Simulation summary

| formula | space group | theory | result |
|---|---|---|---|
| Cr3Ta8O24 | #44 | r2SCAN+U | computed energy gap for the semiconducting spin direction 3.11 eV |
| AgSn2TeS3 | #166 | r2SCAN+rVV10 shifted to the HSE06 gap | computed energy difference ΔE (absorption onset minus band gap) 0.84 eV; optical absorption edge at 10 μm⁻¹ (direct transitions only) 1.98 eV; direct optical absorption coefficient α at λ = 589 nm 13 per μm; limiting efficiency of a 0.5-micrometre-thick solar cell based on the direct absorption spectrum 7.5 % |
| Li3Mg13 | #38 | r²SCAN | L* 95; a* 0.00; b* coordinate in CIELAB colour space -1; chroma in the CIE L*a*b* colour space 1 |
| CaCu2GeSi | #107 | r²SCAN | mean imaginary part of the interband dielectric function from 800 to 2500 nm 16 |
| Ca2PtTe4O10Cl2 | P-1 | r²SCAN | platinum 5d occupation number per atom 8.4; occupied Pt 5d band centre relative to the VBM -1.64 eV; tellurium 5s occupation number per atom 1.4; occupied Te 5s band centre relative to the VBM -9.27 eV; tellurium 5p occupation number per atom 1.9; occupied Te 5p band centre relative to the VBM -5.19 eV |
| YPd2Ag3 | #191 | r²SCAN | unscreened free-electron (Drude) plasma energy 5.13 eV; lowest of the three principal unscreened plasma energies 4.44 eV; lowest volume plasmon energy E_p 7.22 eV; LSPR quality factor −ε′/ε″ (λ = 633 nm) 0.46; solar absorptance of an opaque sample 34 %; visible transmittance T_vis at a film thickness of 10 nm 41 % |
| Sr2PO3N | #62 | r²SCAN | electron effective mass m_n* (density of states) 0.50 m₀; conduction band effective density of states N_c at 300 K 8.9e+18 cm⁻³; CB1–CB2 separation 0.43 eV; effective mass (holes) 1.5 m₀; density-of-states mass m_d* for holes 4.2 m₀; hole effective density of states (Nv) at 300 K 2.2e+20 cm⁻³ |
| NaZn(BH4)3 | P21/c | r²SCAN | electron effective mass m_n* (density of states) 3.3 m₀; conduction band effective density of states N_c at 300 K 1.5e+20 cm⁻³; CB1–CB2 separation 0.00 eV; effective mass (holes) 4.6 m₀; density-of-states mass m_d* for holes 7.4 m₀; hole effective density of states (Nv) at 300 K 5e+20 cm⁻³ |
| Hg3GeO2F6 | P-3m1 | r2SCAN+rVV10 | oxygen 2p occupation number per atom 5.1; occupied O 2p band centre relative to the VBM -2.43 eV; fluorine 2p occupation number per atom 5.7; occupied F 2p band centre relative to the VBM -2.88 eV |
| K2CuNbSe4 | #70 | r2SCAN + SOC | spin splitting of the valence band 0.00 meV; α (VB spin splitting) 0.00 eV Å; spin splitting Δ_CB 0.00 meV; conduction band spin splitting parameter α_c 0.00 eV Å |
| ScHf6N8 | #225 | r²SCAN | ratio of absorption cross-section to particle volume for a small sphere suspended in water at wavelengths of 400 to 700 nm 19 μm²/μm³; ratio of absorption cross-section to particle volume for a small sphere suspended in water at wavelengths of 700 to 1350 nm 24 μm²/μm³ |
| Tl2PdI2Cl4 | #12 | r2SCAN+rVV10 | electron effective mass m_n* (density of states) 0.95 m₀; conduction band effective density of states N_c at 300 K 2.3e+19 cm⁻³; CB1–CB2 separation 0.71 eV; effective mass (holes) 0.28 m₀; density-of-states mass m_d* for holes 2.9 m₀; hole effective density of states (Nv) at 300 K 1.2e+20 cm⁻³ |
| Cs2NaVO4 | #11 | r²SCAN | electron mass 8° off the [101] direction 2.9 m₀; m_e*[010] 3.4 m₀; electron mass 9° off the [10−1] direction 4.5 m₀ |
| PuS2O9 | #2 | HSE | computed min. direct gap 3.38 eV |
| Cs2Tl4O7 | #162 | r²SCAN | cesium 5p occupation number per atom 5.9; occupied Cs 5p band centre relative to the VBM -7.11 eV; thallium 6s occupation number per atom 0.8; occupied Tl 6s band centre relative to the VBM -4.86 eV; thallium 6p occupation number per atom 0.8; occupied Tl 6p band centre relative to the VBM -2.52 eV |
| LaNi6As4 | #187 | r²SCAN | unscreened free-electron (Drude) plasma energy 3.25 eV; lowest of the three principal unscreened plasma energies 2.81 eV; lowest volume plasmon energy E_p 17.29 eV; solar absorptance of an opaque sample 46 %; visible transmittance T_vis at a film thickness of 10 nm 30 %; spectral width of the indefinite-permittivity range 0.00 eV |